monoclinic C28H14O6 (P21/c), at 8 GPa; DFT (LDA); computed smallest direct gap: 0.318 eV
orthorhombic NaGe6 (Cmcm); HISS; density of states within about 0.4 eV of the Fermi level: 0.263 states/eV per atom
Sr2RuPt3Si4 (P-4m2); DFT-HSE06; elastic constant C33: 163.6 GPa; elastic constant C44: 69.87 GPa; Poisson's ratio (Hill average): 0.283; longitudinal speed of sound in a polycrystal: 4.827 km/s; transverse speed of sound in a polycrystal: 2.655 km/s; elastic Debye temperature: 336.8 K
tetragonal Al2Ag2Y (I4/mmm); DFT-PBEsol; volume: 19.6 Å³/atom
monoclinic HgN4H8Cl2 (C2/m); PET-OMat-S+D3(BJ) (machine-learned potential) (remark: without LO-TO splitting); highest zone-center phonon frequency: 3361 cm-1
1T-PdS2 (P-3m1); vdW-DF-cx; bulk modulus: 77 GPa
V5B6 (Cmmm), +2.4% biaxial strain in the (001) plane, other dimensions held; TM; density of states within about 0.4 eV of the Fermi level: 0.400 states/eV per atom
monoclinic Ir3ZrGe4 (Pm); MACE-MPA-0 (machine-learned potential); formation energy: -0.40 eV/atom
monoclinic LuYSrF8 (C2/c); SOGGA11 (remark: doubtful: it includes the strain energy of another functional's geometry); energy relative to the C2 order: -0.038 meV/atom
MgLa2CoO6 (R-3), +0.8% uniaxial strain along [0001]; optB86b-vdW; density of states within about 0.2 eV of the Fermi level: 0.566 states/eV per atom; spin polarisation near the Fermi level: -99.79 %; largest spin moment on one atom: 0.734 μB
AuGaSTe (Cc); EV93; mean electron effective mass: 0.40 m_e
orthorhombic C6H9FO4 (P212121), at 2 GPa; HSE06+D3(BJ); computed band gap: 5.97 eV
hexagonal Ti2MgB6 (P6/mmm); PET-MAD-S 1.6 (machine-learned potential); elastic constant C44: 183.0 GPa; Poisson's ratio (Hill average): 0.082; longitudinal speed of sound in a polycrystal: 10.42 km/s; transverse speed of sound in a polycrystal: 7.034 km/s; elastic Debye temperature: 1112 K
rhombohedral MoS2 (R-3m); DFT-HSE06; density of states within about 0.2 eV of the Fermi level: 0.355 states/eV per atom; mean Fermi velocity: 4.181 10⁵ m/s
tetragonal InRh2Pu2 (P4/mbm), +4.5% [110]/[001] shear strain; PBEsol+SOC; density of states within about 0.2 eV of the Fermi level: 2.346 states/eV per atom; largest spin moment on one atom: 4.414 μB; largest orbital moment on one atom, in size: 2.514 μB
trigonal Zr6O2N (P-31m), cell parameters taken from Zr6C2N; WC; density of states within about 0.2 eV of the Fermi level: 0.576 states/eV per atom